Calculated properties

GGA-PBEsol run on ZnAuLa2Si2 (space group P-6m2, no. 187), K substituting for La (K(La)), 1-in-8 replacement finished: density of electronic states g(E) within roughly 0.4 eV on either side of the Fermi level = 0.540 states/eV per atom
HSE06 hybrid DFT run on CrIr3 (space group Pm-3m), Ti substituting for Cr, 1 in 8 finished: density of electronic states g(E) within roughly 0.4 eV on either side of the Fermi level = 0.524 states/eV per atom, degree of spin polarisation around EF = 35.98 %, total spin magnetic moment of the cell = 10.43 μ_B, maximum spin magnetic moment on a single atom = 2.952 μ_B
GGA-PBEsol run on Ca2PdAl3 (space group P63/mmc), Sr substituting for Ca, 1 in 12 finished: density of electronic states g(E) within roughly 0.4 eV on either side of the Fermi level = 0.429 states/eV per atom
OFR2 run on Sc6AgTe2 (space group P-62m), neutral Ag-on-Te antisite, 27-atom cell finished: density of electronic states g(E) within roughly 0.4 eV on either side of the Fermi level = 1.196 states/eV per atom
HSE06 hybrid DFT run on 4H-Ag (space group P63/mmc, no. 194), Ga on a lattice site (Ga(Ag)) (site 2 of 2), 25% Ga-doped finished: density of electronic states g(E) within roughly 0.4 eV on either side of the Fermi level = 0.224 states/eV per atom
HSE06 hybrid DFT run on SnAl4Y (space group F-43m, no. 216), neutral antisite Y on the Sn sublattice (Y(Sn)), 48-atom supercell finished: density of electronic states g(E) within roughly 0.4 eV on either side of the Fermi level = 0.457 states/eV per atom
HSE06 hybrid DFT run on Zr3TaN4 (space group R-3m) finished: density of electronic states g(E) within roughly 0.4 eV on either side of the Fermi level = 0.299 states/eV per atom
optPBE-vdW run on SnInAg6 (space group P-6m2, no. 187), Sb substituting for Sn (Sb(Sn)), 1-in-6 replacement finished: density of electronic states g(E) within roughly 0.4 eV on either side of the Fermi level = 0.309 states/eV per atom